According to hybrid DFT (HSE06), Hf vacancy in HfS2 [R-3m] has a transition level above valence band (+2/0) of 0.52 eV, a transition level below conduction band (+2/0) of 1.26 eV, a transition level above valence band (0/-2) of 1.13 eV, a transition level below conduction band (0/-2) of 0.65 eV, a transition level above valence band (-2/-4) of 1.53 eV and a transition level below conduction band (-2/-4) of 0.25 eV.
At the DD-RSH-CAM level, the point defect H_i in AgO2Pt [No. 10] shows a transition level above valence band (+1/0) of 1.94 eV, a transition level below conduction band (+1/0) of 0.04 eV, a transition level above valence band (0/-1) of 1.95 eV and a transition level below conduction band (0/-1) of 0.03 eV.
At the DD-RSH-CAM level, Th on Sr's site in SrThBr6 [Pmma] (remark: further charges may be stable) shows a transition level above valence band (+2/+1) of 4.13 eV and a transition level below conduction band (+2/+1) of 0.70 eV.
According to hybrid DFT (HSE06), the point defect Si_N in β-lithium boronitride (Wyck. 4e, frac. coords [0.49, 0.2, 0.13]) (remark: further charges may be stable) has a transition level above valence band (+3/+1) of 1.39 eV, a transition level below conduction band (+3/+1) of 3.31 eV, a transition level above valence band (+1/0) of 2.20 eV, a transition level below conduction band (+1/0) of 2.50 eV, a transition level above valence band (0/-1) of 2.45 eV and a transition level below conduction band (0/-1) of 2.25 eV.
At the PBE0 level, the Be_Ga-Ti_Ga complex in β-gallium sesquioxide [No. 12] (remark: the host may rearrange around Be_Ga–Ti_Ga(+2)) shows a transition level above valence band (+2/+1) of 0.68 eV.
According to hybrid DFT (HSE06), the point defect Se_S in S5Th2 [No. 60] (8d site (0.1, 0.4, 0.15)) has a transition level above valence band (+2/0) of 0.20 eV and a transition level below conduction band (+2/0) of 2.54 eV.
At the r²SCAN with HSE06 band edges level, the point defect P_Si in dibarium trisilicate (Ba2Si3O8) [No. 14] (Wyck. 4e, frac. coords [0.15, 0.18, 0.39]) (remark: further charges may be stable) shows a transition level above valence band (+1/-1) of 4.90 eV and a transition level below conduction band (+1/-1) of 1.40 eV.
At the r²SCAN with HSE06 band edges level, the point defect Ge_N in BeGeN2 [No. 33] (crystallographic site 4a located at 0.09, 0.63, 0.39) (remark: further charges may be stable) shows a transition level above valence band (+3/+2) of 0.78 eV, a transition level below conduction band (+3/+2) of 4.25 eV, a transition level above valence band (+2/+1) of 1.12 eV, a transition level below conduction band (+2/+1) of 3.91 eV, a transition level above valence band (+1/0) of 1.98 eV and a transition level below conduction band (+1/0) of 3.05 eV.